Calculations on the band of the scissor of OH2 bonded to Mg (one mode per cell) at the reacting site before the step Mg-O-H* + Hf(NMe2)4 → Mg-O-Hf(NMe2)3* + HNMe2 (earlier: MgCp2 binds at O-H and loses Cp as CpH, then H2O replaces the grafted group's Cp with OH, releasing CpH) on hydroxylated α-cristobalite SiO2(101) (single silanols, 4.9 OH/nm²) (supercell cross-section 1.6 nm²) with DFT (PBEsol) (remark: not checked against measurements; other bonds also changed, which the equation doesn't show) yield an infrared intensity (per cell, field normal to the surface) of 9.7 km/mol.